Computed values

1. In40O60 glass (at.%), Fe substituting for In (Fe_In), avg. over sites: HSE06 (remark: this method failed its lab check; a learned potential made the glass) effective on-site correlation energy U at charge 0 2.22 eV
2. N50.2Si42.1H7.7 glass (2.9 g/cc): r2SCAN+rVV10 (remark: a learned potential made the glass; this method failed its lab check; its conductivities tend to be low) 100 K thermal conductivity by the Allen-Feldman (AF) method 0.485 W/(m K), 150 K thermal conductivity by the Allen-Feldman (AF) method 0.785 W/(m K), 200 K thermal conductivity by the Allen-Feldman (AF) method 1.02 W/(m K), 250 K thermal conductivity by the Allen-Feldman (AF) method 1.19 W/(m K), 400 K thermal conductivity by the Allen-Feldman (AF) method 1.49 W/(m K), 500 K thermal conductivity by the Allen-Feldman (AF) method 1.60 W/(m K)
3. amorphous C82Si18 at 2.303 g/cm³: r2SCAN+rVV10 (remark: a learned potential made the glass) harmonic vibrational heat capacity per unit mass at 500 K 1.15 J g⁻¹ K⁻¹, harmonic vibrational heat capacity per unit mass at 600 K 1.26 J g⁻¹ K⁻¹
4. W50Si20N30 glass (at.%): r²SCAN (remark: a learned potential made the glass) Kubo–Greenwood ρ_dc at 300 K 291 micro-ohm cm
5. amorphous Hf57La43 oxide: r2SCAN+rVV10 (remark: a learned potential made the glass; this method failed its lab check; its conductivities tend to be low) thermal conductivity at 300 K from Allen-Feldman theory 0.778 W/(m K), thermal diffusivity α at 300 K 0.333 mm²/s
6. Ge10P5Te7Se78 glass (at.%): r2SCAN+rVV10 (remark: a learned potential made the glass) mass per unit volume 4.297 g/cm³, Young modulus 14.187 GPa, mean coordination number 2.284, mean nearest-neighbour bond distance 2.388 Å, formation energy E_f -0.009 eV atom⁻¹
7. Si0.77Y0.18Ca0.05O0.873N0.658 glass: r2SCAN+rVV10 (remark: a learned potential made the glass) volumetric mass density 3.19 g/cm³
8. (Ta2O5)0.266(HfO2)0.38(SrO)0.19(ZrO2)0.165 glass: r2SCAN+rVV10 (remark: a learned potential made the glass; this method failed its lab check; its conductivities tend to be low) thermal conductivity at 300 K from Allen-Feldman theory 0.710 W/(m K), thermal diffusivity α at 300 K 0.308 mm²/s
9. amorphous Ge34S36Te30: r2SCAN+rVV10 (remark: a learned potential made the glass) harmonic vibrational heat capacity per unit mass at 500 K 0.325 J g⁻¹ K⁻¹, harmonic vibrational heat capacity per unit mass at 600 K 0.328 J g⁻¹ K⁻¹
10. amorphous In85Ge15 oxide: r2SCAN+rVV10 (remark: a learned potential made the glass) glass-limit thermal conductivity at 300 K from Cahill's formula 0.89 W/(m K), κ_min (Cahill-Pohl, high-T limit) 0.99 W/(m K), longitudinal sound velocity v_l 4.99 km/s, transverse sound speed c_T 2.46 km/s
11. (HfO2)0.681(TiO2)0.22(La2O3)0.055(Nb2O5)0.044 glass: r2SCAN with HSE06's shift (remark: a learned potential made the glass) calculated Tauc optical gap 4.372 eV, n(633 nm) 2.138
12. Hf16.67Si16.67O66.67 glass (at.%), Sr substituting for Hf (Sr_Hf): HSE06 (remark: this method missed its lab check; a learned potential made the glass; only 2 of 6 sites gave a value) SD of vertical charge transition level from E_VBM across defect sites (q: -2 → -1) 0.00 eV
13. Zr16.67Si16.67O66.67 glass (at.%), Cl at an interstitial site (Cl_i), avg. over sites: HSE06 (remark: this method missed its lab check; a learned potential made the glass; only 3 of 6 sites gave a value) vertical charge transition level above the VBM, charge +1 to 0 5.53 eV, vertical charge transition level below the CBM, charge +1 to 0 0.12 eV, vertical charge transition level above the VBM, charge -1 to 0 0.16 eV, vertical charge transition level below the CBM, charge -1 to 0 5.48 eV
14. amorphous Zr50Bi25Ti25 oxide: r2SCAN+rVV10 (remark: a learned potential made the glass) harmonic vibrational heat capacity per unit mass at 500 K 0.462 J g⁻¹ K⁻¹, harmonic vibrational heat capacity per unit mass at 600 K 0.477 J g⁻¹ K⁻¹
15. Si67H33 glass (2.074 g/cc): r2SCAN+rVV10 (remark: a learned potential made the glass; this method failed its lab check; its conductivities tend to be low) thermal conductivity at 300 K from Allen-Feldman theory 0.551 W/(m K), thermal diffusivity α at 300 K 0.314 mm²/s
16. amorphous Ta50N28B22: r²SCAN (remark: a learned potential made the glass; not converged) Seebeck coefficient (300 K) -5.5 μV/K